| compound | method | remark | migration barrier of the pair of substitutional Ni and a vacancy on Al sites (along [001]) [eV] | migration barrier of the pair of substitutional Ni and a vacancy on Al sites (along [1-20]) [eV] | migration barrier of the Ni interstitial or interstitialcy (along [001]) [eV] | migration barrier of the Ni interstitial or interstitialcy (along [1-20]) [eV] |
|---|---|---|---|---|---|---|
| diffusion of Ni along the fcc Al Σ5 (210)[001] symmetric tilt GB | RPBE | the same calculation in r2SCAN missed its lab check | 0.79 | 0.93 | 0.95 | 1.04 |